r²SCAN+U gives Li$_4$Ni$_3$MnFe$_2$W$_2$O$_{16}$ (Cm) a shear modulus of 68 GPa and a Young's modulus of 175 GPa.
r²SCAN predicts that Ba$_{24}$FeZr$_5$O$_{36}$ (P1) has a shear modulus of 38 GPa and a Young's modulus of 98 GPa.
r²SCAN gives Y12MgCo5 (Immm) a shear modulus of 25 GPa and a Young's modulus of 65 GPa.
r²SCAN predicts that LaV$_3$O$_9$ (C222$_1$) has a shear modulus of 19 GPa and a Young's modulus of 50 GPa.
r²SCAN gives SrGaAlS$_4$ (P4/nbm) a shear modulus of 24 GPa and a Young's modulus of 61 GPa.
r²SCAN predicts that Y$_4$SnS$_2$ (Cmcm) has a shear modulus of 40 GPa and a Young's modulus of 104 GPa.
r²SCAN gives Ir$_{16}$Si$_{15}$As (Cm) a shear modulus of 89 GPa and a Young's modulus of 235 GPa.
r²SCAN predicts that PtTl$_3$ (P6$_3$22) has a shear modulus of 9 GPa and a Young's modulus of 25 GPa.
r²SCAN+rVV10 gives InSbSe (Pm) a shear modulus of 11 GPa and a Young's modulus of 28 GPa.
r²SCAN gives CaSc2S4 (Pnma) a shear modulus of 41 GPa and a Young's modulus of 104 GPa.
r²SCAN gives GaZr$_4$N$_3$ (P6$_3$/mmc) a shear modulus of 120 GPa and a Young's modulus of 298 GPa.
r²SCAN predicts that MoZn6 (Fm-3m) has a shear modulus of 52 GPa and a Young's modulus of 134 GPa.
r²SCAN+rVV10 predicts that LaPd$_3$Se$_4$ (Pm$\bar{3}$n) has a shear modulus of 28 GPa and a Young's modulus of 76 GPa.
r²SCAN+rVV10 gives In$_{36}$ReTe$_{18}$Se$_{17}$ (P3m1) a shear modulus of 16 GPa and a Young's modulus of 41 GPa.
r²SCAN+U predicts that TiV$_2$O$_4$ (C2/m) has a shear modulus of 87 GPa and a Young's modulus of 220 GPa.
r²SCAN+rVV10 predicts that W$_2$AlSi$_3$ (P3$_1$12) has a shear modulus of 165 GPa and a Young's modulus of 399 GPa.
r²SCAN gives Zr3Ti (Pm-3m) a shear modulus of 33 GPa and a Young's modulus of 89 GPa.
GGA-PBEsol gives Nb$_2$PdSe$_6$ (C2/m) a shear modulus of 19 GPa and a Young's modulus of 49 GPa.
r²SCAN+rVV10 gives In2SbTe (I41/amd) a shear modulus of 30 GPa and a Young's modulus of 77 GPa.
r²SCAN predicts that Ga4GeC4 (P63mc) has a shear modulus of 116 GPa and a Young's modulus of 278 GPa.
r²SCAN gives LaOs2Si2 (I4/mmm) a shear modulus of 88 GPa and a Young's modulus of 217 GPa.
GGA-PBEsol gives Zr$_6$Cr$_7$ (R$\bar{3}$m) a shear modulus of 36 GPa and a Young's modulus of 101 GPa.
r²SCAN+rVV10 gives SrAc$_5$Se$_8$ (I$\bar{4}$) a shear modulus of 29 GPa and a Young's modulus of 75 GPa.
r²SCAN predicts that Ca2PuRu2 (C2/c) has a shear modulus of 31 GPa and a Young's modulus of 80 GPa.
r²SCAN+rVV10 gives Zr$_2$GeAsTe$_2$ (P$\bar{4}$m2) a shear modulus of 36 GPa and a Young's modulus of 86 GPa.
GGA-PBEsol predicts that orthorhombic CuSe has a shear modulus of 21 GPa and a Young's modulus of 58 GPa.
r²SCAN gives Gd$_3$Tl$_5$ (Cmcm) a shear modulus of 23 GPa and a Young's modulus of 60 GPa.
r²SCAN gives cubic Laves phase ScAl$_2$ a shear modulus of 80 GPa and a Young's modulus of 187 GPa.
r²SCAN gives Ca$_2$Fe$_2$Ni$_{15}$ (R$\bar{3}$m) a shear modulus of 81 GPa and a Young's modulus of 205 GPa.
r²SCAN predicts that LaRh$_6$AlGe$_3$ (P$\bar{6}$m2) has a shear modulus of 80 GPa and a Young's modulus of 209 GPa.
r²SCAN gives Hf$_5$Ga$_2$C$_3$ (R$\bar{3}$m) a shear modulus of 122 GPa and a Young's modulus of 292 GPa.
r²SCAN gives Ag$_7$ZnCr$_8$Hf$_8$S$_{32}$ (Fmm2) a shear modulus of 28 GPa and a Young's modulus of 75 GPa.